Computed values

When the potassium iron oxide K$_{12}$Fe$_{24}$O$_{41}$ (Cm, no. 8) is calculated with r2SCAN+U, the formation energy is -1.7 eV per atom.
We ran GGA-PBE on BBeLiN$_{2}$ (P4$_{2}$/m, no. 84) and found that its formation energy is -0.8 eV per atom.
We ran r2SCAN+U on Na3AgCrO5 (P21/m) and found that its formation energy is -1.6 eV per atom.
When breithauptite (NiSb) (P63/mmc) is calculated with r²SCAN, the formation energy is -0.3 eV per atom. As measured, NiSb (P63/mmc) has a formation enthalpy of -20 kcal/mol (298 K).
When the strontium gallium nitride SrGaN (P4/nmm, no. 129) is calculated with r²SCAN, the formation energy is -0.7 eV per atom.
We ran r²SCAN on the gadolinium thorium oxide Gd$_{2}$Th$_{5}$O$_{13}$ (P1, no. 1) and found that its formation energy is -4.0 eV per atom.
When OSSi (R$\bar{3}$, no. 148) is calculated with r²SCAN, the formation energy is -1.8 eV per atom.
We ran GGA-PBE on CuSbF8 (Cmme) and found that its formation energy is -1.8 eV per atom.
When hexagonal ReB2 (P63/mmc) is calculated with r²SCAN, the formation energy is -0.5 eV per atom.
When NiMn2F6 (P2) is calculated with r2SCAN+U, the formation energy is -2.7 eV per atom.
We ran r²SCAN on Zr$_{6}$CuSn intermetallic (Fm$\bar{3}$m, no. 225) and found that its formation energy is -0.2 eV per atom.
We ran r2SCAN+U on CoCuO$_{5}$P (Imma, no. 74) and found that its formation energy is -1.6 eV per atom.
We ran r²SCAN on CO$_{6}$TeTh (P2$_{1}$/c, no. 14) and found that its formation energy is -2.2 eV per atom.
When Ba3Zr4SnO12 (R3m) is calculated with r²SCAN, the formation energy is -3.3 eV per atom.
We ran r2SCAN+U on Fe$_{2}$NiO$_{6}$Sb (P1, no. 1) and found that its formation energy is -1.6 eV per atom.
When SrCaAs (I4/mmm) is calculated with r2SCAN+rVV10, the formation energy is -1.2 eV per atom.
When CNTaTi (R$\bar{3}$m, no. 166) is calculated with r²SCAN, the formation energy is -1.2 eV per atom.
We ran GGA-PBE on B19 IrMo (Pmma, no. 51) and found that its formation energy is -0.3 eV per atom.
We ran r²SCAN on H$_{3}$N$_{7}$O$_{2}$Si$_{7}$ (P1, no. 1) and found that its formation energy is -1.3 eV per atom.
We ran r2SCAN+rVV10 on ZrCl$_{3}$ (zirconium trichloride) (Pmmn, no. 59) and found that its formation energy is -2.1 eV per atom. When ZrCl3 (phase not stated) is measured, the formation enthalpy is -1.85 eV/atom (298 K).
When AgAuBr4 (C2/c) is calculated with rev-vdW-DF2, the formation energy is -0.2 eV per atom.
We ran r²SCAN on trirutile zinc tantalate and found that its formation energy is -2.8 eV per atom.
We ran GGA-PBE on the manganese titanium vanadium oxide MnTi$_{2}$VO$_{8}$ (Cm, no. 8) and found that its formation energy is -2.5 eV per atom.
When serrabrancaite (MnPO$_{4}$·H$_{2}$O) is calculated with r2SCAN+U+rVV10, the formation energy is -1.9 eV per atom.